First-principles data

| Formula | Space group | System | Functional | Remark | Result |
|---|---|---|---|---|---|
| Ta2O5 | Cmmm | +3.6% shear strain between [100] and [010] | r2SCAN | without LO-TO splitting | highest phonon wavenumber at q = 0 (without LO–TO splitting) 859 cm^-1 |
| Cl6Na2PbSn | No. 146 | - | PBEsol+D3 | - | elastic modulus C13 17.27 GPa; elastic modulus C33 19.06 GPa; elastic modulus C44 6.21 GPa; Voigt-Reuss-Hill Poisson ratio ν_VRH 0.383; aggregate compressional wave velocity V_P 2.796 km/s; speed of sound (shear waves, polycrystal) 1.219 km/s |
| GaN3Sc2 | No. 139 | - | HSE06 | - | calculated smallest direct gap 1.573 eV |
| SrSnO3 | Cmcm | - | G0W0+BSE | - | n(589 nm) with excitonic effects 1.987 |
| Br3ClLi2Zn | No. 8 | - | PET-OMAD-S+D3(BJ) (machine-learned potential) | - | average volume per atom 23.8 A^3/atom |
| Lu2Al2GaN5 | R-3m | - | PBEsol | - | E_form -1.18 eV/atom |
| tetragonal SiS2 | I-42d | -1.6% biaxial strain in the (100) plane | sX-LDA | - | calculated smallest direct gap 3.731 eV |
| InHgBi2P2 | Pm | - | HSE06 | - | density of states within about 0.2 eV of the Fermi energy 0.332 states/eV per atom; G_H 14.58 GPa; VRH Young's modulus 38.75 GPa; Voigt-Reuss-Hill Poisson ratio ν_VRH 0.329; aggregate compressional wave velocity V_P 2.581 km/s; speed of sound (shear waves, polycrystal) 1.304 km/s |